First-principles data

LuSb2O4Cl in P4/mmm, biaxially strained by +1.6% in the (100) plane | MS0 | V/N: 15.6 Å³ per atom